formula; space group; system; theory; remark; result; experiment
rock-salt HfN; Fm-3m; neutral N interstitial, 32-atom cell, N-rich; SevenNet-l3i5 (machine-learned potential); -; ΔE_f 2.27 eV; -
rhombohedral BiSbSeTe2; R3m, No. 160; freestanding sheet, 2-layer; r²SCAN+D4; -; calculated minimum direct band gap 0.623 eV; -
trigonal Cd3Mg3TeS5; P31m, No. 157; -; HSE06@PBE; -; calculated VBM–CBM gap 2.49 eV; -
Ag2Se; P212121; -; MACE-MPA-0+D3(BJ) (machine-learned potential); -; formation energy -0.08 eV per atom; formation enthalpy = -38 kJ/mol (298 K)
TaWMo2Si8; Cmm2; -; PET-OMat-S (machine-learned potential); -; "shear modulus (VRH average) 152.4 GPa; VRH Young's modulus 364.1 GPa; Poisson's ratio (Voigt–Reuss–Hill average) 0.195; aggregate compressional wave velocity V_P 7.186 km/s; isotropic aggregate V_S 4.425 km/s; Debye temperature derived from elastic moduli 604.6 K"; -
monoclinic manganese phosphorus trisulfide; C2/m, No. 12; neutral V_{Mn} center, 30-atom supercell; vdW-DF; -; "net spin magnetic moment per cell 3 μB; largest single-site spin moment (m_max) 4.372 μB"; -
tetragonal WGeSi; I4mm, No. 107; (100)-oriented surface, t_film = 6.5 Å; PET-OMAD-S (machine-learned potential); -; γ_surf 2.47 J/m²; -
rhombohedral Fe2MoHfSb2; R3m, No. 160; (11-20)-oriented surface, t_film = 4.2 Å; GGA-PBEsol; doubtful; vacuum work function 4.26 eV; -
trigonal Be2HgCdS4; P3m1, No. 156; (11-20)-oriented surface, t_film = 7.5 Å; PBE+D3(BJ); -; electron affinity (EA) 3.60 eV; -
bcc iron; -; (110)-oriented surface, t_film = 5.9 Å; RPBE; -; magnetic moment per atom 2.57 μ_B/atom; -
1T-hafnium disulfide; P-3m1, No. 164; freestanding sheet, 2-layer; optB86b-vdW; -; calculated minimum direct band gap 2.006 eV; -
β-GaInO3; -; (001)-oriented surface, t_film = 5.9 Å; rev-vdW-DF2; doubtful: it includes the strain energy of another functional's geometry; γ_surf 1.31 J/m²; -
rhombohedral cesium hexafluorobismuthate; R-3, No. 148; (11-20)-oriented surface, t_film = 12.0 Å; HSE06@PBE; -; ionisation energy 11.45 eV; -
tetragonal cesium superoxide; I4/mmm, No. 139; neutral V_{Cs} center, -2% biaxial strain in the (001) plane, 24-atom supercell; GGA-PBEsol; -; density of electronic states g(E) within roughly 0.4 eV on either side of the Fermi level 1.458 states/eV per atom; -
cinnabar-type cadmium telluride; -; (10-10)-oriented surface, t_film = 9.1 Å; GGA-PBEsol; -; γ_surf 0.40 J/m²; -
trigonal Sn2TiS4Se2; P3m1, No. 156; neutral Ti_{i} center, 36-atom supercell; r²SCAN; doubtful: the moment doesn't fit the electron count, so bands are partly filled on this k-mesh; "net spin magnetic moment per cell 0.625 μB; largest single-site spin moment (m_max) 0.205 μB"; -
monoclinic ordered Ge0.1Si0.9; Cm, No. 8; neutral V_{Si} center (site 2 of 9), 30-atom supercell; r²SCAN; -; "calculated largest gap near E_F 0.239 eV; calculated energy of the lowest unoccupied state relative to the highest occupied state 0.000 eV"; -
rutile-type zirconia; -; (100)-oriented surface, t_film = 9.7 Å; r²SCAN; -; γ_surf 1.32 J/m²; ZrO2 (amorphous): mean surface energy = 0.7 J/m² (surface enthalpy, derived from experimental data)
orthorhombic potassium triselenide; Cmc21, No. 36; (110)-oriented surface, t_film = 12.0 Å; GGA-PBE; -; ionisation energy 4.20 eV; -
rhombohedral GeSb2Se2Te2; R-3m, No. 166; -; r²SCAN; -; formation energy 0.00 eV per atom; -
trigonal ordered Ga0.5Al0.5N; P3m1, No. 156; neutral Al_{i} center, 36-atom supercell; GGA-PBEsol; -; "net spin magnetic moment per cell 1 μB; largest single-site spin moment (m_max) 0.212 μB"; -
orthorhombic TaWTiC3; Imm2, No. 44; neutral V_{C} center (site 3 of 3), supercell size: 30 atoms, reference: pure elements; MACE-MPA-0 (machine-learned potential); -; ΔE_f -0.16 eV; -
orthorhombic ordered Ge0.375Si0.625; Amm2, No. 38; neutral V_{Ge} center (next to 1 Ge and 3 Si), 32-atom supercell; rSCAN; -; calculated energy of the lowest unoccupied state relative to the highest occupied state 0.000 eV; -
tetragonal Fe4CrB2Si; I4/mcm, No. 140; -; PET-OMat-S (machine-learned potential); -; "shear modulus (VRH average) 116.6 GPa; VRH Young's modulus 292.6 GPa; c11 367.2 GPa; c12 125.1 GPa; c13 130.8 GPa; c33 292.6 GPa"; -